First-principles data

r2SCAN run on CsPt2Ge2 (space group Fmmm) finished: mean atomic volume = 26.4 Å³ per atom
r2SCAN+U run on Fe2CrV3O12 (space group P-1) finished: shear elastic modulus = 47 GPa, Young's modulus = 122 GPa
r2SCAN run on monoclinic Ti4Sn2O9 (space group C2) finished: magnetic moment per atom = 0.13 Bohr magnetons per atom
r2SCAN+rVV10 run on orthorhombic ordered Mg0.75Cd0.25Se (space group Pmn2_1), (010)-oriented surface, atoms: as cut, against: water finished: ionization energy (IE) calculated with a semilocal XC functional = 5.56 eV, electron affinity (semilocal DFT) = 2.72 eV
r2SCAN run on tetragonal VW6Tl (space group P4/nmm) finished: theoretical band gap Eg = 0.00 eV
r2SCAN run on W3Ir3C2 (space group P-6m2) finished: magnetic moment per atom = 0.00 Bohr magnetons per atom
r2SCAN run on hexagonal Sc4AlN2Cl (space group P6_3/mmc) finished: bulk modulus B = 105 GPa
PBEsol run on cubic Ba2BiScO6 (space group Fm-3m) finished: calculated density = 7.14 g/cm^3, formation energy with respect to competing phases = -83 meV per atom
HSE06 run on orthorhombic InAl2As3 (space group Pmn2_1) finished: theoretical direct band gap = 1.14 eV
a search for hops corrected in HSE06 (with a learned potential, which alone relaxed some or all structures) run on delafossite CuInO2, ion: O, by: vacancy, directions: 1 (remark: here with no correction for the supercell's size) finished: V_O hopping barrier E_mig for the easiest percolating pathway at the HSE06 level = 0.49 eV
r2SCAN run on tetragonal ordered Na0.5Li0.5F (space group P4/mmm) finished: calculated density = 2.72 g/cm^3, formation energy with respect to competing phases = 81 meV per atom, E_coh per atom = 4.08 eV per atom
r2SCAN run on Pb2Lu2O7 (space group Fd-3m), (111) surface (remark: may be polar) finished: surface energy per unit area = 0.95 J/m2